## F-doped silicon oxide (SiOF) with 7 at.% F (amorphous Si₃₆F₈O₆₈ model), reaction Si-F + H2O → Si-OH + HF of one molecule with one Si-F bond, at one 1.58 Å bond picked for a low transition state, with the attacked Si bonded to 1 F and 3 O, and the leaving F to 1 Si, at the transition state
r2SCAN+rVV10 results
remark: the glass is a bond-switching model
Bader charge of the attacked Si: 3.26 e
Bader charge of the leaving F: -0.81 e
Bader charge of the molecule's O: -1.42 e
Bader charge of the transferred H: 0.69 e

## clean (0001) facet of Co, reaction CoCp2 → Co(C5H5)* + C5H5* (CoCp2 = bis(cyclopentadienyl)cobalt) at a full inhibitor layer of bis(dimethylamino)dimethylsilane (bound by SiMe2(NMe2)2 → SiC6H17N2* + ½ H2; 0.7 per nm²), 10 Pa gas pressure, 1.47 nm² cell
transition-state theory on optB88-vdW//r2SCAN+rVV10 results
remark: not checked against measurements; from a constrained structure, not a true saddle; the inhibitors move aside, over an unknown barrier; with estimated vibrations
log10 of the rate constant of the reaction from the adsorbed state in s⁻¹ (250 °C): 0.1

## monoclinic IGZO (InGaZnO₄) in P2/m, no. 10, point defect Se_{O}, row-ordered Ga/Zn, charge state +2, at the O site coordinated by 2 Ga (1.90 Å) and 2 Zn (1.99–2.34 Å)
r²SCAN results
remark: such values missed their lab check
initial-state O 1s binding-energy shift from the perfect crystal (one atom 3.5 Å from the defect's centre): 0.66 eV
initial-state O 1s binding-energy shift from the perfect crystal (one atom 4.8 Å from the defect's centre): 0.94 eV

## tetrakis(dimethylamino)hafnium (TDMAH) on clean rhodium (111), not dissociated, surface concentration 1.01E14 cm-2
r2SCAN+rVV10 results
shortest bond from adsorbate Hf to surface Rh: 2.76 Å
shortest bond from adsorbate N to surface Rh: 2.17 Å
largest change in Hf-N bond length on adsorption: 0.108 Å
largest change in C-N bond length on adsorption: 0.021 Å
largest change in C-H bond length on adsorption: 0.012 Å

## hydroxylated m-HfO₂(1̄11) (2.3 terminal OH and 2.3 μ-OH per nm²), band of the bend of OH bonded to Hf (one mode per cell) at the reacting site before the step O-H* + HfBr4 → O-HfBr3* + HBr, slab model with a cell area of 1.3 nm²
r2SCAN+rVV10 results
remark: not checked against measurements
infrared intensity (per cell, field normal to the surface): 27 km/mol

## Al–Br bond scission on Al-terminated Al₃Ti(110) (*Al(CH₃CH(CH₂)CH₃)Br₂ → *Al(CH₃CH(CH₂)CH₃)Br + *Br)
optB88-vdW//rev-vdW-DF2 results
remark: this method puts whole depositions too far uphill
reaction energy (each species adsorbed separately): 0.14 eV

## (Mg, Zr)-codoped w-GaN with Mg on 8.33% and Zr on 8.33% of cation sites, fully relaxed, single Ga₄₀Mg₄Zr₄N₄₈ SQS
r²SCAN results
remark: not checked against measurements
longitudinal sound speed along c at open circuit: 7.60 km/s

## aqueous [Pb(C2H6O7P2)(H2O)3], roughly square pyramidal, singlet, ligand bound by 2 phosphoryl O, protonated at alcohol O and phosphoryl O ×2; ligand, in any protonation state: 1-hydroxyethane-1,1-diphosphonate
B3LYP-D4/C-PCM with no outer waters results
highest harmonic wavenumber: 3809 cm-1

## α-cristobalite SiO2(101) with 4.9 single silanols per nm², surface O atom (bonded to H and Si, and to Mo of the adsorbate; donating an H bond to O; 0.3 Å below the adsorbate-free surface's top heavy atom) beside the adsorbed product of the step Mo(CO)6 → Mo(CO)5* + CO, coverage 0.61 per nm²
r2SCAN on r2SCAN+rVV10 geometries results
remark: the product may have lower forms
Bader charge of O (ground state): -1.50 e
Bader charge of O (with the core hole, counting its charge): -0.92 e

## CHOH(ads) → HCO(ads) + H(ads) on Al₃Sc(111) with mixed Al/Sc termination
optB88-vdW//rev-vdW-DF2 results
remark: not checked against measurements
reaction energy (each species adsorbed separately): -0.71 eV

## the gas-phase dissociation BMe2Cl → BMe2 + Cl
CCSD(T)//ωB97X-D3(BJ) results
remark: not checked against measurements
bond dissociation energy at 0 K: 5.33 eV

## reaction SiFBr₂I(g) + e⁻ → SiFBrI⁺(g) + Br⁻(g) + e⁻
PBE0-D3(BJ)//ωB97X-D3(BJ) results
remark: not checked against measurements
thermochemical threshold energy at 0 K: 8.33 eV

## H/Ru(0001) (1 ML, fcc hollow), surface Ru atom (bonded to 3 H and 9 Ru, and to I of the adsorbate; 0.1 Å above the adsorbate-free surface's top heavy atom; one of 3 alike) beside reacted SiI4 (split into I3Si (on Ru) and I (on Ru)), surface coverage 0.99 nm⁻²
r2SCAN on r2SCAN+rVV10 geometries results
remark: other products may be lower
Bader charge of Ru (ground state): 0.17 e
Bader charge of Ru (with the core hole, counting its charge): -0.14 e
range of the initial-state Ru 3d5/2 shifts over the like atoms (highest less lowest): 0.08 eV

## otherwise hydrogen-terminated silicon (001)-(2×1) with one carbon atom just below the adsorption site, reaction SiHCl3(g) → SiHCl2* + Cl* (dissociative adsorption) at the two atoms of one dimer (bare Si and bare Si), 2.36 nm² simulation cell
transition-state theory on HSE06-D3(BJ)//r2SCAN+rVV10 results
remark: r2SCAN+rVV10 missed its lab check on barriers
log10 of the rate constant of crossing the barrier in s⁻¹ (from the adsorbed state, 800 °C): 11.4
log10 of the rate constant of crossing the barrier in s⁻¹ (from the adsorbed state, 1000 °C): 11.5

## gallium nitride (GaN), Al_{Ga}–V_{Ga} center, charge -2, spin 1/2, about C1 symmetry, nucleus: Al with 4 N at 1.80 to 1.92 Å, part of the defect, 3.88 Å from the atom with the most spin
HSE results
quadrupole coupling eQVzz/h of ²⁷Al: -9.31 MHz
field-gradient asymmetry η: 0.07
net spin on the atom (in its Voronoi cell): -0.001 electrons

## uncovered (111) face of aluminum, C atom (bonded to H, N and C; one of 2 alike) of intact adsorbed pyridine, surface coverage 0.91 nm⁻²
r2SCAN on r2SCAN+rVV10 geometries results
Bader charge of C (ground state): 0.48 e
Bader charge of C (with the core hole, counting its charge): -0.78 e
adsorbate's gain of Bader electrons with the core hole (which overstates the charge transfer): 1.02

## Si(100)-(2×1), with one Cl on each dimer atom, HfCl4 adsorbed, 1.18 nm² cell
transition-state theory on HSE06-D3(BJ)//r2SCAN+rVV10 results
remark: not checked against measurements
log10 of the rate constant of molecular desorption in s⁻¹ (150 °C): 12.2
log10 of the rate constant of molecular desorption in s⁻¹ (250 °C): 13.0

## alpha-aluminum oxide, point defect Nb_{Al}, defects with charge -1 and 3 unpaired electrons, no phonon scattering by free carriers, mean over crystal directions
HSE06 (partly with r2SCAN force constants) + T-matrix and Boltzmann transport results
remark: the same calculation in r2SCAN missed its lab check on dopants that give free carriers; the defect's scattering is probably a little low; leaves out scattering by the defect's spin or reorientation
lattice thermal conductivity at 300 K (1e17 defects/cm³): 37.3 W/(m K)
lattice thermal conductivity at 300 K (1e18 defects/cm³): 37.1 W/(m K)
lattice thermal conductivity at 300 K (1e19 defects/cm³): 35.5 W/(m K)
lattice thermal conductivity at 300 K (1e20 defects/cm³): 27.3 W/(m K)
lattice thermal conductivity at 300 K (1e21 defects/cm³): 13.5 W/(m K)

## amorphous SiO₂ containing one OH for every six silicon atoms (simulated as Si₃₆O₇₅H₆), reaction Si-OH + H2O → Si-OH + H2O of one molecule with one Si-OH bond, one representative site: d(Si–O) = 1.6 Å, ∠Si–O–H = 126°, attacked Si neighbors 4 O, leaving O neighbors 1 H + 1 Si
r2SCAN on r2SCAN+rVV10 geometries results
remark: barely checked against measurements; the glass is a bond-switching model; probably about 0.2 eV too low, to judge by coupled cluster on molecules
transition-state energy (relative to the free gas and the empty glass): 1.02 eV

## β-silicon nitride in P6₃/m, no. 176, point defect Os_{Si}, total magnetic moment 1 μB for q = -1 and 0 μB for q = -2, metastable configuration at q = -1
r²SCAN results
remark: one charge is never the lowest (negative U); the spin is unsure; this method missed its lab check
transition level above valence band (-1/-2): 1.53 eV
transition level below conduction band (-1/-2): 3.46 eV

## gas-phase dissociative ionization e⁻ + CoMe(CO)2 → CoMe(CO)⁺ + CO + 2 e⁻
B2GP-PLYP-D3(BJ)//ωB97X-D3(BJ) results
remark: not checked against measurements
thermochemical threshold energy at 0 K: 9.11 eV

## bixbyite yttria, point defect Pᵢ
G0W0 from r2SCAN + r2SCAN relaxation energies results
remark: a lower state may be missing; the host's gap may be too narrow; not converged with the cell's size; not checked against measurements
transition level above valence band (+1/-1): 4.00 eV
transition level above valence band (-1/-3): 4.48 eV

## fluorine incorporated in place of oxygen in an amorphous In-Zn-O network (In-to-Zn ratio of 1 to 5), site: O, original first shell: 3 Zn at 1.96/1.98/2.00 Å + 1 In at 2.23 Å
HSE results
remark: a learned potential made the glass; not checked against measurements; one site in one model
reaction energy of filling the O vacancy (negative if favourable) (from ½F2, charge 0 when empty and +1 when filled, Fermi level at the conduction band minimum): -4.51 eV
reaction energy of filling the O vacancy (negative if favourable) (from ½F2, charge +2 when empty and +1 when filled, Fermi level at the conduction band minimum): -4.71 eV

## the aqueous oxidation of the Ge-H bond of GeH(GeH3)2-H (a cluster model of germanium) by H2O2, 6 further explicit waters, etchant at 1 mol/L, one-step oxidation
PBE0-D3(BJ)/SMD//B3LYP-D4 results
remark: this method missed its lab check
Gibbs energy of the reactant complex relative to the separated reactants (25 °C): 23.4 kJ/mol
Gibbs energy of the transition state relative to the separated reactants (Ge-O forms, H-O forms, Ge-H breaks, O-O breaks and H transfer, 25 °C): 127.3 kJ/mol
Gibbs energy of the product complex relative to the separated reactants (25 °C): -332.3 kJ/mol